DFT results

We ran TASK on r2SCAN geometries on Zn<sub>2</sub>SnO<sub>4</sub> (P<sub>4122</sub>) doped to 1.5×10²¹ cm⁻³ with Mo on the Sn sublattice (12.5% of sites) (periodic array of neutral dopants, at the undoped r2SCAN lattice, no spin-orbit coupling) (remark: not checked against measurements) and found that its mean energy of the majority-spin Mo d level in the conduction band (above the valence band edge) is 6.22 eV, its bottom of the majority-spin Mo d level in the conduction band (above the valence band edge) is 5.86 eV, its top of the majority-spin Mo d level in the conduction band (above the valence band edge) is 6.69 eV, its filling of the majority-spin Mo d level in the conduction band is 0.0 % and its share on Mo of the majority-spin Mo d level in the conduction band is 37 %.